{"compound": "gas-phase reaction CH3C(CH3)NH → CH3CNH + CH3", "method": "CCSD(T)//PBE0-D3(BJ)", "heat of reaction, ΔH, at 298 K [kJ mol⁻¹]": 368.7}
{"compound": "amorphous In-Ga-Zn-O (In:Ga:Zn = 1:3:6)", "system": "Ga atom (neighbours O at 1.86, 1.88, 1.92, 1.95 and 2.07 Å; nearest metal Zn at 2.79 Å; 4.07 Å from the defect) at an O vacancy (charge +1; the missing O was bonded to 2 Ga and 1 Zn; nearest metals Ga at 1.6 Å, Ga at 1.8 Å, Zn at 2.5 Å, Ga at 3.4 Å and Zn at 3.5 Å)", "method": "LAK on r²SCAN geometries", "remark": "not checked against measurements; a learned potential made the glass; the isotropic part lacks core polarization; this form is never the stable one in HSE06", "Ga-69 isotropic HFCC [MHz]": -22.1, "gallium-69 principal hyperfine value of least magnitude [MHz]": -21.6, "⁶⁹Ga hyperfine coupling Ayy (intermediate-magnitude principal value) [MHz]": -22.1, "⁶⁹Ga hyperfine coupling Azz (largest-magnitude principal value) [MHz]": -22.5}
{"compound": "dysprosium-doped AlN, hexagonal BN-like polymorph with planarity enforced, 4.17% cation-site doping", "system": "stress-free, one quasi-random Al46Dy2N48 cell", "method": "r²SCAN+rVV10", "cell volume per cation [Å³]": 20.01, "c/a axial ratio": 1.264}
{"compound": "the reactant complex of the gas-phase abstraction HfCl4 + SiCl3 → HfCl3 + SiCl4", "system": "doublet", "method": "ωB97M-V//ωB97X-D3(BJ)", "remark": "not checked against measurements; strong spin-orbit coupling is left out", "H − H(separated reactants) at 298 K [kJ mol⁻¹]": -18.1}
{"compound": "V2AlC", "space_group": "P63/mmc", "system": "Co migration by the interstitial mechanism", "method": "r2SCAN meta-GGA", "Co magnetic moment at the saddle point [Bohr magnetons]": 0.71, "defect relaxation volume in the saddle-point configuration [Å³]": 11.6, "shortest Co–Al separation in the transition-state geometry [Å]": 2.11, "shortest Co–V separation in the transition-state geometry [Å]": 2.34}
{"compound": "H2S adsorbed on bare tetragonal SrTiO3(001), SrO-ended", "system": "coverage 0.83 per nm², reacted: split into SH (on Sr) and H (on O), 1 S-H bond opened", "method": "r²SCAN+rVV10", "remark": "not checked against measurements; the real surface's reconstruction is left out; other products may be lower", "reactive adsorption energy relative to the gas-phase molecule (negative = exothermic) [eV]": -1.95}
{"compound": "Al(C2H5)2Cl(ads) → Al(C2H5)2(ads) + Cl(ads) on RhAl(110) with mixed Al/Rh termination", "method": "r²SCAN+rVV10//rev-vdW-DF2", "remark": "this method puts whole depositions too far uphill", "reaction energy at infinite separation of the adsorbed species [eV]": -0.02}
{"compound": "5-atom nickel cluster supported on bare β-Mo2N(001)", "system": "lowest form found, unreacted with the surface", "method": "DFT (PBEsol)", "remark": "the same calculation in r2SCAN+rVV10 missed its lab check; the flat form isn't level", "Eb/n relative to isolated adatoms (positive = attractive) [eV]": 0.09, "energy to remove one atom from the cluster as an isolated adatom [eV]": -0.10, "E_form per atom (vs. bulk metal) [eV]": 0.51, "mean adsorption energy per atom relative to free atoms (positive = exothermic) [eV]": 4.95}
{"compound": "La adatom on Al/La-terminated C15 Al2La(111)", "system": "top atoms shifted to the lowest form found in the cut's own cell", "method": "RPBE", "remark": "not checked against measurements", "effective formation energy at 300 °C relative to the stoichiometric bulk crystal [eV]": 0.04}
{"compound": "W-site Na in amorphous WN", "system": "mean over sites", "method": "r2SCAN meta-GGA", "remark": "not checked against measurements; a learned potential made the glass", "substitution energy relative to bulk Na and bulk W [eV]": 0.21}
{"compound": "[Co(C4H4O5)(H2O)3] in water", "system": "octahedral, quartet, ligand bound by 1 alcohol OH and 2 carboxyl O, protonated at coordinated alcohol O; ligand, in any protonation state: L-malate", "method": "B3LYP-D4/C-PCM with no outer waters", "highest normal-mode frequency (harmonic) [1/cm]": 3830}
{"compound": "the gas-phase reaction Al(CH3CH(CH3)O)Cl2 → AlHCl2 + CH3C(CH3)O", "method": "transition-state theory on CCSD(T)//PBE0-D3(BJ) with Lindemann falloff", "remark": "the same calculation in ωB97M-V missed its lab check on main-group rates; the saddle lies below the separated products", "log10 of the rate constant in s⁻¹ at 300 °C in 100 Pa of N2": 1.3}